{"compound": "In3Ga2P3As2", "space_group": "R3m", "system": "(11-20)-oriented surface, 8.2 Å film", "method": "PBE+D3", "remark": "doubtful: it includes the strain energy of another functional's geometry", "specific surface energy [J/m2]": 0.68}